First-principles data

1. Ni<sub>9</sub>AlSn<sub>2</sub> (P4/mmm), constrained to the Pt<sub>9</sub>AlSn<sub>2</sub> lattice: r2SCAN mean nearest-neighbor separation 2.731 Å, mean distance between the nickel site and the 12 closest atoms 2.820 Å
2. CoAgSn<sub>2</sub> (P-3m1), constrained to the CoCuSn<sub>2</sub> lattice: r2SCAN mean nearest-neighbor separation 2.532 Å, mean distance between the silver site and the 8 closest atoms 2.704 Å
3. stannous oxide (Pmn2<sub>1</sub>), under +3.6% shear between [001] and [010]: r2SCAN+D3(BJ) mean nearest-neighbor separation 2.121 Å, shortest Sn–neighbor distance in the first coordination shell 2.121 Å, maximum first-shell bond length around tin 2.134 Å
4. Hf2CSe (P63/mmc), +2.4% biaxial strain in the (0001) plane, other dimensions held: r2SCAN mean nearest-neighbor separation 2.452 Å, shortest Se–neighbor distance in the first coordination shell 2.806 Å, maximum first-shell bond length around selenium 2.806 Å
5. wurtz-stannite Cu<sub>2</sub>FeSiS<sub>4</sub>, ↑↓↑↓ spin order: PBEsol mean nearest-neighbor separation 2.192 Å
6. RbCl<sub>3</sub> (R-3m), constrained to the KCl<sub>3</sub> lattice: PBEsol mean nearest-neighbor separation 2.486 Å
7. anti-ThCr2Si2-type Gd<sub>2</sub>BiO<sub>2</sub>, under +3% shear between [001] and [100]: PBEsol mean nearest-neighbor separation 2.489 Å, shortest Gd–neighbor distance in the first coordination shell 2.240 Å, maximum first-shell bond length around gadolinium 2.244 Å
8. SnGeSeTe (R3m), uniaxial strain ∥ [0001]: +3%, transverse dimensions constant: r2SCAN+rVV10 mean nearest-neighbor separation 2.833 Å, shortest Te–neighbor distance in the first coordination shell 2.830 Å, maximum first-shell bond length around tellurium 3.409 Å
9. Ba<sub>3</sub>GeO (Pm-3m), constrained to the Ba<sub>3</sub>SnO lattice: r2SCAN mean nearest-neighbor separation 2.959 Å, mean distance between the germanium site and the 12 closest atoms 3.864 Å
10. Sr<sub>2</sub>CuF<sub>6</sub> (Cmce), uniaxial strain ∥ [100]: +1%, transverse dimensions constant: r2SCAN mean nearest-neighbor separation 2.156 Å, shortest Cu–neighbor distance in the first coordination shell 1.897 Å, maximum first-shell bond length around copper 1.897 Å
11. MoNbAs<sub>3</sub> (C2/m), -2.4% biaxial strain in (100), no Poisson relaxation: r2SCAN mean nearest-neighbor separation 2.504 Å, shortest Mo–neighbor distance in the first coordination shell 2.483 Å, maximum first-shell bond length around molybdenum 2.601 Å
12. Au<sub>2</sub>Ag<sub>3</sub> (Immm), under +5.4% shear between [010] and [100]: r2SCAN mean nearest-neighbor separation 2.856 Å, maximum first-shell bond length around silver 2.976 Å
13. C<sub>10</sub>H<sub>8</sub>N<sub>6</sub> (P2<sub>1</sub>/c), under +3.38% shear between [100] and [010]: HSE06+D3 mean nearest-neighbor separation 1.158 Å, shortest C–neighbor distance in the first coordination shell 1.076 Å, maximum first-shell bond length around carbon 1.445 Å
14. Al4Se4TeS (Pmm2), +3% biaxial strain in the (100) plane, other dimensions held: r2SCAN mean nearest-neighbor separation 2.387 Å, shortest Al–neighbor distance in the first coordination shell 2.220 Å, maximum first-shell bond length around aluminum 2.570 Å
15. Sc<sub>2</sub>VAsO<sub>8</sub> (Amm2), constrained to the Sc<sub>2</sub>NbVO<sub>8</sub> lattice: r2SCAN mean nearest-neighbor separation 1.766 Å, mean distance between the arsenic site and the 4 closest atoms 1.709 Å
16. Hg<sub>2</sub>Cd<sub>3</sub>Te<sub>5</sub> (R3m), constrained to the Hg<sub>2</sub>Zn<sub>3</sub>Te<sub>5</sub> lattice: HSE06 mean nearest-neighbor separation 2.733 Å, mean distance between the cadmium site and the 4 closest atoms 2.732 Å
17. W2RuCo5 (Amm2), +3% uniaxial strain along [010], other dimensions held: r2SCAN mean nearest-neighbor separation 2.518 Å, shortest W–neighbor distance in the first coordination shell 2.515 Å, maximum first-shell bond length around tungsten 2.670 Å
18. W<sub>2</sub>V<sub>2</sub>STe<sub>7</sub> (P3m1), +2% biaxial strain in (0001), no Poisson relaxation: r2SCAN+rVV10 mean nearest-neighbor separation 2.682 Å, shortest Te–neighbor distance in the first coordination shell 2.705 Å, maximum first-shell bond length around tellurium 2.755 Å
19. Ge<sub>2</sub>S<sub>3</sub>Te, sheet, under an in-plane biaxial strain of +1.6%: r2SCAN mean nearest-neighbor separation 2.478 Å, vertical distance between the top and bottom atoms 3.762 Å, shortest Te–neighbor distance in the first coordination shell 2.762 Å, maximum first-shell bond length around tellurium 2.833 Å
20. ZrTi<sub>3</sub>B<sub>2</sub> (P-1), +1.5% biaxial strain in (100), no Poisson relaxation: r2SCAN mean nearest-neighbor separation 2.202 Å, shortest Zr–neighbor distance in the first coordination shell 2.496 Å, maximum first-shell bond length around zirconium 2.565 Å
21. Ga<sub>7</sub>N<sub>2</sub>P<sub>5</sub> (I-4m2), uniaxial strain ∥ [001]: +2.25%, transverse dimensions constant: r2SCAN mean nearest-neighbor separation 2.232 Å, shortest N–neighbor distance in the first coordination shell 2.099 Å, maximum first-shell bond length around nitrogen 2.100 Å
22. wurtzite zinc(II) selenide, uniaxial strain ∥ [11-20]: +3%, transverse dimensions constant: HSE06 mean nearest-neighbor separation 2.485 Å, shortest Se–neighbor distance in the first coordination shell 2.485 Å, maximum first-shell bond length around selenium 2.502 Å
23. InGa<sub>5</sub>P<sub>6</sub> (Pmm2), under +0.75% shear between [100] and [010]: PBEsol mean nearest-neighbor separation 2.367 Å, shortest In–neighbor distance in the first coordination shell 2.497 Å, maximum first-shell bond length around indium 2.521 Å
24. fcc metallic rhodium, +2% biaxial strain in (110), no Poisson relaxation: r2SCAN mean nearest-neighbor separation 2.687 Å, shortest Rh–neighbor distance in the first coordination shell 2.687 Å, maximum first-shell bond length around rhodium 2.740 Å
25. β-silver gallium oxide, under +1.8% shear between [001] and [010]: HSE06 mean nearest-neighbor separation 1.968 Å, shortest O–neighbor distance in the first coordination shell 1.837 Å, maximum first-shell bond length around oxygen 1.850 Å
26. AlB2-type MnB2 (P6/mmm), +1.12% shear strain between [1-100] and [0001]: r2SCAN mean nearest-neighbor separation 1.919 Å, shortest Mn–neighbor distance in the first coordination shell 2.287 Å, maximum first-shell bond length around manganese 2.313 Å
27. NaCd<sub>2</sub>InS<sub>4</sub> (Cm), constrained to the AgCd<sub>2</sub>InS<sub>4</sub> lattice: r2SCAN mean nearest-neighbor separation 2.480 Å, mean distance between the sodium site and the 4 closest atoms 2.607 Å
28. Mg<sub>2</sub>Sn<sub>5</sub>S<sub>5</sub>Se<sub>2</sub> (R3m), -2.4% biaxial strain in (10-10), no Poisson relaxation: r2SCAN mean nearest-neighbor separation 2.773 Å, shortest Sn–neighbor distance in the first coordination shell 2.825 Å, maximum first-shell bond length around tin 2.931 Å
29. SnSeTe (P1), constrained to the WSeTe lattice: rev-vdW-DF2 mean nearest-neighbor separation 2.676 Å, mean distance between the tin site and the 8 closest atoms 3.075 Å
30. B19 WIr (Pmma), +2.25% shear strain between [001] and [100]: r2SCAN mean nearest-neighbor separation 2.713 Å, shortest W–neighbor distance in the first coordination shell 2.713 Å, maximum first-shell bond length around tungsten 2.828 Å
31. CoNi<sub>2</sub>Si<sub>2</sub> (I4/mmm), constrained to the WNi<sub>2</sub>Si<sub>2</sub> lattice: r2SCAN mean nearest-neighbor separation 2.337 Å, mean distance between the cobalt site and the 8 closest atoms 2.689 Å
32. MnFe8Pt2Pd (Amm2), +4.5% shear strain between [001] and [010]: r2SCAN (remark: not the ground state) mean nearest-neighbor separation 2.544 Å, shortest Fe–neighbor distance in the first coordination shell 2.513 Å, maximum first-shell bond length around iron 2.840 Å